Computed values

formula  space group  system  method  result
tetragonal AgGaTe₂ (silver gallium telluride)  I4̄2d  (102) face  r2SCAN+rVV10  surface energy 0.4 J/m2
orthorhombic Mn₃Ta₈S₁₆  Pmna  -  r2SCAN+rVV10  volume 18 Å³/atom